First-principles data

When Pt9In2Al (P4/mmm, tetragonal) is calculated with r²SCAN, the interband ε2 (0.5 eV) is 26, the interband ε2 (0.75 eV) is 26, the interband ε2 (1 eV) is 28, the interband ε2 (1.25 eV) is 24, the interband ε2 (1.5 eV) is 25 and the interband ε2 (2 eV) is 39. When TiPdZn (P63/mmc, hexagonal) is calculated with r²SCAN (remark: metallic, and in good metals electrons carry most of the heat), the bulk over shear modulus is 2.64, the longitudinal sound speed is 5.21 km/s, the transverse sound speed is 2.62 km/s, the mean sound speed is 2.93 km/s, the Debye temperature is 356 K and the minimum lattice thermal conductivity is 0.97 W/(m K). We ran r²SCAN on Hf3GeO8 (I-42m) and found that its mean electron mass is 1.50 m_e. We ran r²SCAN on ScPdPtAg (Pmmm) and found that its nearest neighbours (Pd–Ag) is 2.79 Å and its nearest neighbours (Sc–Pt) is 2.79 Å. When Zr2VAgN (P4/mmm, tetragonal) is calculated with r²SCAN, the quadrupole coupling size (N) is 0.245 MHz and the highest NQR line (N) is 0.184 MHz. When GdNi4Si (Cmmm, orthorhombic) is calculated with r²SCAN, the bulk modulus is 166 GPa. We ran r2SCAN+rVV10 on zirconium ditelluride (C2/m, monoclinic) and found that its volume is 31.1 Å³/atom. When Dy3Ni6Si2 (Im-3m, cubic) is calculated with r²SCAN, the volume is 15.0 Å³/atom. We ran r2SCAN+rVV10 on Rb3NbPoSe3 (R3m, rhombohedral) and found that its electrons per atom (filled shells, Rb 4p) is 6.0, its band centre from the valence band top (filled shells, Rb 4p) is -10.51 eV, its electrons per atom (filled shells, Nb 4d) is 3.9, its electrons per atom (filled shells, Po 6p) is 4.8, its band centre from the valence band top (filled shells, Po 6p) is -0.77 eV and its electrons per atom (filled shells, Se 4p) is 4.7. When Na2CeP2 (P-3m1, trigonal) is calculated with r²SCAN, the nearest neighbours (Na–P) is 2.82 Å and the nearest neighbours (Ce–P) is 2.90 Å. When TiPd4Zn3 (Pmma, orthorhombic) is calculated with r²SCAN, the absorption of a small sphere in water (400 to 700 nm) is 14 μm²/μm³ and the absorption of a small sphere in water (700 to 1350 nm) is 5.3 μm²/μm³. When HfIr2Si2 (P4/nmm) is calculated with r²SCAN, the wavelength (dip in reflectance) is 570 nm and the reflectance (dip in reflectance) is 44 %.